Computed values

Formula; Symmetry; Functional; Remark; Hole eff. mass (directional harmonic avg.) [m₀]
Al1 O3 Sc1; P2_1/m; DFT-r2SCAN; doubtful; 2.259